First-principles data

Within PET-OMAD-S (machine-learned potential), Al5N2As3 [Cm] (remark: without LO-TO splitting) is found to have a highest zone-center phonon of 649 cm-1. ordered WSe₁.₂₅Te₀.₇₅ [P3m1] (+1% strain applied along the [11̄00] axis) was studied in r2SCAN+rVV10, where its theoretical smallest direct gap equals 0.536 eV.